When the dissociation of adsorbed CH3OH into adsorbed CH3O and H on CH2CHCH2-precovered Rh(211) (2.8 CH2CHCH2 per nm²) (A = 1.07 nm²) is calculated with RPBE//rev-vdW-DF2 (remark: the reactant is unbound in this method, so this means little), the Ea from the adsorbed reactant is 0.88 eV.

We ran LAK on r²SCAN geometries on an O atom (bonded to 3 In; 3.13 Å from the defect) at interstitial H (charge -1; as a hydroxyl; nearest metals Ga at 2.5 Å, In at 2.7 Å, In at 2.9 Å, In at 2.9 Å and In at 2.9 Å) in amorphous 10:1:1 indium-gallium-zinc oxide (remark: such values missed their lab check; a learned potential made the glass; metals trap two of the electrons, and in HSE06 such forms are almost never as stable as charge +1) and found that its ¹⁷O NMR quadrupolar coupling parameter C_Q is 4.21 MHz.

We ran r²SCAN+rVV10 on O adsorbed on clean Ir(111), coverage 3.9 nm⁻² (cell area 0.76 nm²) (remark: from a provisional projection) and found that its ICOHP averaged over the bonds from added O in a face-centred cubic (fcc) hollow to its 3 Ir neighbours is -3.25 eV and its mean oxygen–iridium bond order from ICOBI for added oxygen bound to 3 iridium atoms in a face-centered cubic hollow site is 0.45.

We ran PBE0-D3(BJ)/SMD//B3LYP-D4 on Si-Si scission by F⁻(aq) (Si model cluster: Si(SiH3)(OH)2-SiH3) (4 added explicit waters, c(etchant) = 1 mol/L, along the associative path) (remark: this method missed its lab check) and found that its ΔG of the reactant complex vs. separated reactants (25 °C) is 2.1 kJ/mol, its relative Gibbs energy of TS1 (Si-F formation, 25 °C, separated reactants taken as zero) is 44.4 kJ/mol, its ΔG of the first intermediate (adduct) vs. separated reactants at 25 °C is 28.3 kJ/mol, its ΔG(separated reactants → TS2) for Si–Si bond cleavage at 25 °C is 40.3 kJ/mol, its second-intermediate free energy referenced to the free reactants (bond broken, entering group bonded to the centre, 25 °C) is 21.9 kJ/mol and its G(product complex) − G(separated reactants) at 25 °C is -70.1 kJ/mol.

When CH3CH2O adsorbed on Mo(110) precovered with 1.1 PhMe per nm² (A = 1.75 nm²) is calculated with RPBE//rev-vdW-DF2 (remark: the same calculation in rev-vdW-DF2 missed its lab check on clean surfaces; the clean surface's cell may differ in width), the change in adsorbate binding energy from the clean surface (positive = weakened, negative = strengthened) is 0.12 eV.

When an O atom (neighbours Zn at 2.10 Å (which has 5 O), In at 2.20 Å (5 O), In at 2.27 Å (5 O), In at 2.33 Å (6 O); 2.66 Å from the defect) at an O vacancy (charge +2; the missing O was bonded to 2 In and 2 Zn; nearest metals Zn at 2.5 Å, Zn at 2.5 Å, In at 2.5 Å, In at 3.0 Å and Zn at 3.1 Å) in amorphous 2:1:3 indium-gallium-zinc oxide (broadening of 1 eV, energy axis shifted so the ZnO peak matches experiment) is calculated with LAK with a full core hole on r²SCAN geometries (remark: not checked against measurements; a learned potential made the glass), the O K-edge XANES peak height (absolute cross section, peak 1 of 3) is 1.00 Mb, the σ_peak (O K-edge, 2nd of 3 peaks) is 0.76 Mb and the absolute height of the 3rd of 3 oxygen K-edge absorption peaks is 0.40 Mb.

We ran r²SCAN+rVV10 with HSE06 band edges on a Sr dopant on a Ge site (Sr_Ge) in triclinic ordered GeSe0.25S0.75 [P-1, No. 2] (ordered alloy, Wyckoff site 2i with 3 S neighbors at an average distance of 2.44 Å, chemical potentials of the pure elements) (remark: not checked against measurements) and found that its energy of defect formation with the Fermi level at the gap centre is -3.98 eV and its q minimizing the formation energy E_f(q) at EF = Eg/2 above the VBM is 0.00 e.

We ran PBEsol on HSE06 geometries on a Re dopant on an Al site (Re_Al) in sapphire (Al2O3) (charge +1, spin 3/2, about C3 symmetry, nucleus: O with 3 Al at 1.88 to 2.07 Å and 1 Re at 2.02 Å, 2.02 Å from the atom with the most spin, mean of 3 alike) and found that its isotropic hyperfine parameter a for ¹⁷O is -0.99 MHz, its A_dip(¹⁷O) (A∥ = A_iso + 2A_dip) is 2.18 MHz, its ¹⁷O nuclear quadrupole coupling e²Qq/h is 2.63 MHz and its local spin population from Voronoi analysis is 0.093 electrons.

When a suspended (110)-oriented film, 2.97 nm in thickness, of cubic OsAl [Pm-3m, No. 221] (decomposed using atomic-sphere projections, conduction along [001] at 300 K, film of 14 atomic planes) is calculated with r²SCAN, the layer-resolved ballistic conductance fraction (layer 7 from the top, mixed Al–Os plane) is 6.9 %.

We ran r²SCAN on HSE06 geometries on a Cl–Sc defect pair (Cl_O–Sc_Zr) in baddeleyite (ZrO2) (charge +1, spin 1/2, on the O site with 3 Zr at a mean 2.09 Å, about C1 symmetry, nucleus: Sc with 6 O at 2.01 to 2.30 Å and 1 Cl at 2.41 Å, part of the defect, 2.3 Å from the atom with the most spin) (remark: transition-metal guests' couplings missed their lab check; this charge is never the stable one) and found that its ⁴⁵Sc isotropic hfc constant is -8.56 MHz and its axial ⁴⁵Sc HFC parameter b (A∥ = A_iso + 2b) is 0.52 MHz.

When the band of the bend of GeH bonded to three Ge (4 modes per cell) beside the reacting site before the step Si2H6(g) → Si2H5* + H* (at two bonded surface atoms (bare Ge and bare Ge)) on (110)-oriented germanium with hydrogen surface termination outside the reaction site (simulation cell of 1.4 nm²) is calculated with r²SCAN+rVV10 (remark: not checked against measurements), the IR band intensity per simulation cell (electric field along the surface normal) is 2.4 km/mol.

We ran RPBE//rev-vdW-DF2 on CH3CH(CH2)NCHCHNCH(CH3)CH3(a) → CH3CH(CH3)NCHCHNC(CH2)CH3(a) + H(a) on the Al-terminated (100) face of NiAl and found that its Ea from the adsorbed reactant is 0.89 eV.